Calculated properties

compound & case & method & remark & result \\
\hline
hydrogen interstitial (H_i) in a-In-Ga-Zn-O with In:Ga:Zn = 3:1:2 & averaged over 3 sites, each with 2 In neighbours & HSE06 hybrid DFT & a learned potential made the glass; probably too shallow; leaves out levels buried in the valence band & occupied KS level of H measured from the conduction-band minimum, q = -1 -1.94 eV \\
Σ25 (534)[11-2] symmetric tilt grain boundary in CsCl-type NiAl & - & r2SCAN meta-GGA & - & minimum Al-Al distance 2.65 angstrom; min. Al-Ni interatomic distance, d$_{min}$ 2.30 angstrom; minimum Ni-Ni distance 2.39 angstrom \\